First-principles data

Compound, Space group, System, Theory, Remark, Result
ordered Ta0.75Nb0.25Ru, #139, uniaxial [001] strain of +1.2%, PBE, doubtful, energy difference ΔE with respect to the unstrained lattice 1.391 meV per atom
Hf3Ta3BC5, #8, under biaxial strain of -1.6% in the (001) plane, PET-OMat-S (machine-learned potential), -, energy difference ΔE with respect to the unstrained lattice 11.04 meV per atom; mean biaxial stress (tension positive) -9.403 GPa
ordered CuIn0.5Ga0.5O2, #164, "[11-20], [1-100] shear strain component = +3%", PET-OMat-S+D3(BJ) (machine-learned potential), -, energy difference ΔE with respect to the unstrained lattice 1.663 meV per atom; σ_shear 1.438 GPa
Nb4C3Hf, P63/mmc, "+3% biaxial strain in the (0001) plane, other dimensions held", PET-OMAD-S (machine-learned potential), -, energy difference ΔE with respect to the unstrained lattice 31.95 meV per atom; mean biaxial stress (tension positive) 12.07 GPa
SrTiO3, #74, uniaxial [100] strain of -0.5%, rigid-ion Morse (force field), doubtful, energy difference ΔE with respect to the unstrained lattice 0.247 meV per atom; tension-positive uniaxial stress -1.296 GPa
ZnSiN2, #160, under biaxial strain of +1.5% in the (0001) plane, PBE, -, energy difference ΔE with respect to the unstrained lattice 5.541 meV per atom; mean biaxial stress (tension positive) 5.499 GPa
PbSnSSe, #123, uniaxial [110] strain of +1%, LAK, -, energy difference ΔE with respect to the unstrained lattice 0.935 meV per atom; tension-positive uniaxial stress 1.020 GPa
B2 W0.5Mo0.5, -, uniaxial [111] strain of -3%, PET-OMAD-S (machine-learned potential), -, energy difference ΔE with respect to the unstrained lattice 13.13 meV per atom; tension-positive uniaxial stress -9.551 GPa
W2MoS4Se2, -, "sheet, +1% biaxial strain in its plane", Stillinger-Weber (force field), -, energy difference ΔE with respect to the unstrained lattice 2.600 meV per atom; average in-plane stress (tensile positive) 1.389 N/m
Ti2TaNbRu4, P4/mmm, +1% uniaxial strain along [110], PBE, -, energy difference ΔE with respect to the unstrained lattice 0.663 meV per atom; tension-positive uniaxial stress 1.312 GPa
ordered Hf0.5Zr0.5O2, #59, "ε_biax = +1.6% in the (001) plane, all other strains zero", LDA, -, energy difference ΔE with respect to the unstrained lattice 10.31 meV per atom; mean biaxial stress (tension positive) 9.888 GPa
EuAl2Si2, #164, uniaxial [0001] strain of +1%, PET-OMat-S (machine-learned potential), -, energy difference ΔE with respect to the unstrained lattice 0.523 meV per atom; tension-positive uniaxial stress 0.687 GPa
Sr2CuWO6, #87, "+3% strain along [100], no Poisson relaxation", SevenNet-0 (machine-learned potential), -, energy difference ΔE with respect to the unstrained lattice 6.849 meV per atom; tension-positive uniaxial stress 5.474 GPa
Al3PAs2, #119, uniaxial [100] strain of +0.75%, PET-MAD-S 1.6+D3(BJ) (machine-learned potential), -, energy difference ΔE with respect to the unstrained lattice 0.386 meV per atom; tension-positive uniaxial stress 0.791 GPa
GeSi2, #164, uniaxial [1-100] strain of -2.4%, Tersoff (force field), -, energy difference ΔE with respect to the unstrained lattice 5.402 meV per atom; tension-positive uniaxial stress -3.425 GPa
AlGa2N3, #36, uniaxial [010] strain of +3.6%, WC, -, energy difference ΔE with respect to the unstrained lattice 12.82 meV per atom; tension-positive uniaxial stress 10.20 GPa